When a Pd2Te3(11-20) slab (R-3) (d_slab = 10.6 Å) is calculated with PBEsol, the computed E_g is 0.00 eV.
When the (110) surface of Ir3CuAl4 (P4/mmm) (6.3 Å film) is calculated with HSE06, the computed E_g is 0.00 eV.
When a BaSbAs(010) slab (P2_1/m) (d_slab = 8.5 Å) is calculated with PBEsol, the computed E_g is 0.00 eV.
We ran HSE06 on a SnRuCe(001) slab (C2/m) (d_slab = 14.4 Å) and found that its computed E_g is 0.00 eV.
When the (010) surface of MgCdZnTe3 (Cm) (8.9 Å film) is calculated with HSE06, the computed E_g is 2.73 eV.
When a two-dimensional crystal of GaInSe3 (P2_1/m) (2 monolayers) is calculated with HSE12, the computed E_g is 2.22 eV.
We ran HSE06 on Ni2Co2Ru3Fe (Fmm2) and found that its computed E_g is 0.00 eV.
We ran PBEsol on a Zn2CdSeTe2(100) slab (I-4m2) (d_slab = 10.7 Å) and found that its computed E_g is 1.25 eV.
When RuV8 (I4/mmm) is calculated with BLYP, the computed E_g is 0.00 eV.
When an Ag2RhZr(100) slab (I4/mmm) (d_slab = 5.7 Å) is calculated with r²SCAN, the computed E_g is 0.00 eV.
When Ta2Te3 (C2/m) is calculated with HISS, the computed E_g is 0.00 eV.
We ran HSE06 on Pb4Cs4I7Cl5 (Pm) and found that its computed E_g is 3.33 eV.
We ran HSEsol on Ti5VPd3 (Fmm2) and found that its computed E_g is 0.00 eV.
When a MoZrSi(010) slab (Pnma) (d_slab = 7.0 Å) is calculated with HSE06, the computed E_g is 0.00 eV.
When tetragonal ZrSrO3 (I4/mcm) is calculated with HSE06, the computed E_g is 5.23 eV.
We ran HSE03 on a Zn2MgSSe2(100) slab (I-4m2) (d_slab = 9.9 Å) and found that its computed E_g is 2.99 eV.